Computed values

| formula | space group | functional | formation energy per atom [eV atom⁻¹] |
|---|---|---|---|
| orthorhombic silver iron sulfide | Pmc21 | DFT (r2SCAN) | -0.4 |
| monoclinic PbLuO2Cl | P21/m | DFT (r2SCAN) | -2.6 |